Calculated properties

DFT (LDA) run on Pb2TiSnO6 in P4mm, no. 99, uniaxial [110] strain of -1% (remark: doubtful: it relaxed to a cell whose proportions differ from the given one's by over 8%) finished: energy relative to the unstrained cell = 0.299 meV/atom, uniaxial stress, positive in tension = -0.535 GPa
SevenNet-l3i5 (machine-learned potential) run on ordered MnSe0.5Te0.5 in P-6m2, no. 187, -3.6% strain along the [0001] axis, no transverse cell relaxation finished: energy relative to the unstrained cell = 4.040 meV/atom, uniaxial stress, positive in tension = -1.712 GPa
r²SCAN+rVV10 run on graphite (C) in P63/mmc, no. 194, +1% biaxial strain parallel to (0001) finished: energy relative to the unstrained cell = 6.651 meV/atom, mean in-plane stress, positive in tension = 12.27 GPa
DFT (PBEsol) run on Sb2OS2, sheet, +4.8% uniaxial strain in its plane, at right angles to a shortest lattice vector finished: energy relative to the unstrained cell = 6.534 meV/atom, uniaxial stress, positive in tension = 1.014 N/m
MACE-MPA-0 (machine-learned potential) run on Cu2CdHfO4 in C2/m, +2% biaxial strain in the (001) plane finished: energy relative to the unstrained cell = 7.561 meV/atom, mean in-plane stress, positive in tension = 4.076 GPa
PET-OMat-S (machine-learned potential) run on Au2CuSn3 in P-3m1, no. 164, uniaxial [0001] strain of -0.75% finished: energy relative to the unstrained cell = 0.403 meV/atom, uniaxial stress, positive in tension = -0.746 GPa
MACE-MPA-0 (machine-learned potential) run on NiAs-type BaO, +0.5% biaxial strain parallel to (0001) finished: energy relative to the unstrained cell = 0.510 meV/atom, mean in-plane stress, positive in tension = 0.754 GPa
DFT (PBEsol) run on BaAlBO3F2 in P-62c, no. 190, uniaxial [0001] strain of +0.75% finished: energy relative to the unstrained cell = -0.101 meV/atom, uniaxial stress, positive in tension = 0.621 GPa
PET-OMAD-S (machine-learned potential) run on CuPt-ordered Ga0.5Al0.5As in R3m, no. 160, uniaxial [0001] strain of +1.2% finished: energy relative to the unstrained cell = 1.216 meV/atom, uniaxial stress, positive in tension = 1.407 GPa
PET-MAD-S 1.6 (machine-learned potential) run on Be5Sc in P6/mmm, -1.5% biaxial strain in the (0001) plane, other dimensions held finished: energy relative to the unstrained cell = 4.032 meV/atom, mean in-plane stress, positive in tension = -4.279 GPa
DFT (LDA) run on ordered Ta0.5Nb0.5N in P-6m2, no. 187, +4.5% strain along the [11-20] axis, no transverse cell relaxation (remark: doubtful) finished: energy relative to the unstrained cell = 38.88 meV/atom
GFN1-xTB (tight binding) run on Ti4C3N in R-3m, no. 166, -0.75% biaxial strain parallel to (0001) finished: energy relative to the unstrained cell = 1.547 meV/atom, mean in-plane stress, positive in tension = -3.679 GPa